Relaxed structures from a DFT study of these cases:
- solid Nd(C2H12B2N)3(thf) (C2H12B2N has SMILES [BH3-][N+]([BH3-])(C)C); molecular crystal, an ordered model of a disordered crystal
- gaseous Nd(C2H12B2N)3(thf) (C2H12B2N has SMILES [BH3-][N+]([BH3-])(C)C); an ordered model of a disordered crystal

They can include metastable forms, forms that only their symmetry keeps from distorting, and reference structures, such as a clean host or a free molecule. Many lattices were held, and may come from another functional.

The crystal (NdB6C10H44N3O), relaxed in rev-vdW-DF2 with the lattice free:
{"group": "Pca2_1", "cell": {"a": 21.502, "b": 10.308, "c": 20.36}, "sites": [["B", "4a", 0.0285, 0.8829, 0.4282], ["B", "4a", 0.0364, 0.1007, 0.3667], ["B", "4a", 0.0489, 0.0376, 0.1089], ["B", "4a", 0.0661, 0.315, 0.5697], ["B", "4a", 0.0982, 0.5299, 0.2939], ["B", "4a", 0.1222, 0.0952, 0.5663], ["B", "4a", 0.1276, 0.9263, 0.0323], ["B", "4a", 0.1562, 0.4985, 0.1837], ["B", "4a", 0.1606, 0.5961, 0.7297], ["B", "4a", 0.221, 0.779, 0.7875], ["B", "4a", 0.2263, 0.3619, 0.9064], ["B", "4a", 0.2451, 0.2515, 0.7954], ["C", "4a", 0.0121, 0.8956, 0.3059], ["C", "4a", 0.0132, 0.6022, 0.9093], ["C", "4a", 0.0501, 0.6024, 0.1894], ["C", "4a", 0.0509, 0.4777, 0.9074], ["C", "4a", 0.0581, 0.3734, 0.2095], ["C", "4a", 0.0674, 0.4589, 0.9799], ["C", "4a", 0.0829, 0.5962, 0.0011], ["C", "4a", 0.1059, 0.793, 0.7748], ["C", "4a", 0.1143, 0.2226, 0.6719], ["C", "4a", 0.116, 0.9247, 0.3491], ["C", "4a", 0.1435, 0.5918, 0.4481], ["C", "4a", 0.1472, 0.1522, 0.0744], ["C", "4a", 0.1522, 0.6572, 0.5144], ["C", "4a", 0.1525, 0.1897, 0.8643], ["C", "4a", 0.1552, 0.9727, 0.1498], ["C", "4a", 0.1698, 0.8189, 0.6785], ["C", "4a", 0.1816, 0.303, 0.586], ["C", "4a", 0.2233, 0.6584, 0.5213], ["C", "4a", 0.2436, 0.6933, 0.4522], ["C", "4a", 0.2448, 0.128, 0.4013], ["H", "4a", 0.0056, 0.6074, 0.2161], ["H", "4a", 0.0123, 0.3762, 0.2337], ["H", "4a", 0.0134, 0.6588, 0.8636], ["H", "4a", 0.0173, 0.2618, 0.5884], ["H", "4a", 0.0188, 0.8847, 0.8828], ["H", "4a", 0.0194, 0.79, 0.303], ["H", "4a", 0.0229, 0.0866, 0.0603], ["H", "4a", 0.0243, 0.3963, 0.887], ["H", "4a", 0.0261, 0.0876, 0.9393], ["H", "4a", 0.0262, 0.9423, 0.2596], ["H", "4a", 0.0269, 0.421, 0.0073], ["H", "4a", 0.0282, 0.9272, 0.1192], ["H", "4a", 0.0336, 0.7658, 0.4261], ["H", "4a", 0.0353, 0.4152, 0.4243], ["H", "4a", 0.0375, 0.0846, 0.8147], ["H", "4a", 0.0396, 0.1058, 0.1566], ["H", "4a", 0.0404, 0.5787, 0.1379], ["H", "4a", 0.047, 0.1562, 0.3153], ["H", "4a", 0.0484, 0.5442, 0.3205], ["H", "4a", 0.0518, 0.3537, 0.1567], ["H", "4a", 0.063, 0.9252, 0.4721], ["H", "4a", 0.0651, 0.772, 0.7438], ["H", "4a", 0.0652, 0.4271, 0.5883], ["H", "4a", 0.0701, 0.3093, 0.5092], ["H", "4a", 0.0705, 0.171, 0.6821], ["H", "4a", 0.0709, 0.1462, 0.4099], ["H", "4a", 0.073, 0.617, 0.0528], ["H", "4a", 0.074, 0.6965, 0.1924], ["H", "4a", 0.075, 0.037, 0.5853], ["H", "4a", 0.0863, 0.296, 0.2316], ["H", "4a", 0.0933, 0.4913, 0.8777], ["H", "4a", 0.1009, 0.8252, 0.0485], ["H", "4a", 0.1013, 0.7434, 0.8223], ["H", "4a", 0.1016, 0.9741, 0.9835], ["H", "4a", 0.1016, 0.6226, 0.4215], ["H", "4a", 0.1071, 0.3936, 0.9875], ["H", "4a", 0.1087, 0.8984, 0.7835], ["H", "4a", 0.1129, 0.3199, 0.6943], ["H", "4a", 0.1166, 0.5658, 0.6952], ["H", "4a", 0.1207, 0.1927, 0.0331], ["H", "4a", 0.1207, 0.1099, 0.5061], ["H", "4a", 0.1239, 0.8201, 0.3424], ["H", "4a", 0.1255, 0.2641, 0.8382], ["H", "4a", 0.1263, 0.4385, 0.3203], ["H", "4a", 0.1285, 0.6035, 0.5538], ["H", "4a", 0.1287, 0.6314, 0.2988], ["H", "4a", 0.1294, 0.7991, 0.6469], ["H", "4a", 0.1314, 0.9778, 0.3051], ["H", "4a", 0.1317, 0.6217, 0.991], ["H", "4a", 0.1336, 0.1774, 0.9142], ["H", "4a", 0.1338, 0.757, 0.5132], ["H", "4a", 0.1368, 0.8765, 0.1629], ["H", "4a", 0.1427, 0.9584, 0.3918], ["H", "4a", 0.1443, 0.219, 0.1165], ["H", "4a", 0.1444, 0.485, 0.4523], ["H", "4a", 0.1491, 0.0968, 0.8378], ["H", "4a", 0.1497, 0.0394, 0.1917], ["H", "4a", 0.1521, 0.4804, 0.1247], ["H", "4a", 0.1536, 0.168, 0.6926], ["H", "4a", 0.1562, 0.5425, 0.784], ["H", "4a", 0.1679, 0.0324, 0.5816], ["H", "4a", 0.1728, 0.9238, 0.688], ["H", "4a", 0.1803, 0.4008, 0.6077], ["H", "4a", 0.1814, 0.604, 0.1948], ["H", "4a", 0.1818, 0.9052, 0.019], ["H", "4a", 0.1868, 0.4086, 0.208], ["H", "4a", 0.1885, 0.31, 0.5326], ["H", "4a", 0.1945, 0.4469, 0.8789], ["H", "4a", 0.1959, 0.159, 0.4039], ["H", "4a", 0.1962, 0.1404, 0.0598], ["H", "4a", 0.2004, 0.2881, 0.3006], ["H", "4a", 0.2049, 0.9636, 0.1376], ["H", "4a", 0.2097, 0.5623, 0.7024], ["H", "4a", 0.21, 0.3531, 0.9636], ["H", "4a", 0.2102, 0.6563, 0.9388], ["H", "4a", 0.2125, 0.7865, 0.6539], ["H", "4a", 0.2131, 0.3372, 0.7686], ["H", "4a", 0.2131, 0.7144, 0.8377], ["H", "4a", 0.2181, 0.3904, 0.4034], ["H", "4a", 0.2203, 0.2478, 0.6077], ["H", "4a", 0.2244, 0.8935, 0.8009], ["H", "4a", 0.2305, 0.7448, 0.2593], ["H", "4a", 0.2372, 0.1135, 0.9514], ["H", "4a", 0.2406, 0.7295, 0.5571], ["H", "4a", 0.241, 0.5617, 0.5352], ["H", "4a", 0.2423, 0.7988, 0.4432], ["H", "4a", 0.2424, 0.1532, 0.7624], ["H", "4a", 0.2482, 0.0368, 0.3734], ["N", "4a", 0.0488, 0.9497, 0.3614], ["N", "4a", 0.09, 0.5001, 0.2185], ["N", "4a", 0.1206, 0.0238, 0.092], ["N", "4a", 0.1219, 0.2348, 0.5995], ["N", "4a", 0.1636, 0.7481, 0.7417], ["N", "4a", 0.2186, 0.2306, 0.8673], ["Nd", "4a", 0.0024, 0.1114, 0.5025], ["Nd", "4a", 0.2288, 0.5244, 0.3019], ["O", "4a", 0.0434, 0.6816, 0.9604], ["O", "4a", 0.1977, 0.6317, 0.4085]]}

A free molecule (6 B, 10 C, 44 H, 3 N, 1 Nd and 1 O atoms), relaxed in rev-vdW-DF2:
65
pbc="F F F"
H 1.946 0.087 -2.726
H 0.691 -1.051 -3.321
H 2.613 -1.787 0.196
H 1.946 -3.196 -0.696
H 3.342 -1.502 -3.936
H 2.306 -2.878 -3.465
H 4.121 -2.98 -1.784
H 4.104 -1.202 -1.604
H 2.496 4.479 0.894
H 2.433 3.455 -0.574
H 3.849 3.346 0.52
H 3.592 2.323 2.716
H 1.989 1.691 3.214
H 2.242 3.459 3.082
H -0.929 -2.788 4.471
H 0.503 -2.736 3.396
H -0.643 -4.11 3.277
H -2.859 -3.748 2.338
H -3.33 -2.105 1.792
H -3.142 -2.437 3.542
H -4.71 0.863 -2.479
H -3.664 -0.591 -2.499
H -3.597 0.565 -3.868
H -2.598 2.76 -3.539
H -1.947 3.202 -1.926
H -3.717 3.054 -2.156
H 3.625 0.803 0.595
H 0.164 3.727 1.561
H -0.76 -3.796 0.768
H -1.543 -0.414 3.834
H -3.933 1.442 -0.139
H -1.074 0.657 -3.693
H 1.977 1.009 -0.546
H 1.87 0.144 1.291
H 0.183 2.521 -0.051
H -0.047 1.759 1.819
H 0.391 -2.16 0.973
H -1.466 -2.021 0.168
H -1.871 -0.118 1.889
H 0.019 -0.433 2.565
H -2.699 -0.144 -0.243
H -1.968 1.73 0.051
H -1.199 -0.543 -2.078
H -0.361 1.301 -1.94
O 1.271 -1.333 -1.345
C 1.607 -0.964 -2.725
C 2.347 -2.175 -0.796
C 2.722 -1.915 -3.128
C 3.481 -2.087 -1.807
C 2.76 3.497 0.473
C 2.505 2.481 2.653
C -0.553 -3.03 3.465
C -2.757 -2.671 2.538
C -3.727 0.468 -2.779
C -2.737 2.65 -2.452
N 2.07 2.425 1.234
N -1.328 -2.277 2.447
N -2.654 1.216 -2.076
B 2.427 1.018 0.605
B 0.497 2.64 1.138
B -0.761 -2.605 1.005
B -1.175 -0.718 2.719
B -2.843 1.054 -0.507
B -1.247 0.624 -2.49
Nd -0.25 0.066 0.138
